DFT results

r2SCAN+rVV10 run on Na2TlBi3 (P-3m1) finished: heat of formation = -0.16 eV/atom
r²SCAN run on monoclinic ordered Hf0.25Zr0.5Ti0.25Pt (Cm) finished: heat of formation = -1.14 eV/atom
r2SCAN+D4 run on hexagonal MoSi2 (P6_3/mmc) finished: heat of formation = -0.17 eV/atom; vs measured: MoSi2 (I4/mmm): formation enthalpy = -130 kJ/mol
r2SCAN+rVV10 run on hexagonal AcInGa (P6_3mc) finished: heat of formation = -0.68 eV/atom
r²SCAN run on triclinic Sr2Zr7O16 (P-1) finished: heat of formation = -3.62 eV/atom
r²SCAN run on trigonal ordered Ge0.25Si0.75O2 (P3_221) finished: heat of formation = -2.70 eV/atom
r²SCAN run on cubic CoNi (Pm-3m) finished: heat of formation = 0.13 eV/atom
r2SCAN+U run on monoclinic YNiO3 finished: heat of formation = -2.51 eV/atom
r2SCAN+rVV10 run on cubic Ag7CuI8 (F-43m) finished: heat of formation = -0.23 eV/atom
r2SCAN+rVV10 run on trigonal Al2VS4 (P-3m1) finished: heat of formation = -1.27 eV/atom
r2SCAN+U run on monoclinic LiBaV2Si4O12 (P2_1/m) finished: heat of formation = -2.89 eV/atom
HSE06 run on Zn4H2SCl4 (P3m1) finished: heat of formation = -0.87 eV/atom
r²SCAN run on tetragonal Rb14Cu30Au15 (P4/mmm) finished: heat of formation = -0.10 eV/atom
r2SCAN+rVV10 run on orthorhombic Cs5SnAs2P (Pnma) finished: heat of formation = -0.58 eV/atom
r2SCAN+rVV10 run on Cs2PbTe4 (Pnma) finished: heat of formation = -0.75 eV/atom
HSE06 run on tetragonal ZnAlReN4 (I-4) finished: heat of formation = -0.25 eV/atom
r²SCAN run on rhombohedral AgTe3 (R-3m) finished: heat of formation = 0.06 eV/atom
HSE06+D3 run on Li6YBi2Sb (R3m) finished: heat of formation = -0.87 eV/atom
r²SCAN run on CoRuPS (Pmn21), no spin finished: heat of formation = -0.39 eV/atom
r²SCAN run on ScHf2N3 (I4/mmm) finished: heat of formation = -2.04 eV/atom
r²SCAN run on tetragonal Co2Be9Al (P-4m2) finished: heat of formation = -0.23 eV/atom
r²SCAN run on tetragonal MgTiON (P4/mmm) finished: heat of formation = -2.25 eV/atom
r2SCAN+rVV10 run on In2Ge2O6F (Fd-3m) finished: heat of formation = -1.76 eV/atom
r²SCAN run on orthorhombic ZnBeS2 (Pna2_1) finished: heat of formation = -1.09 eV/atom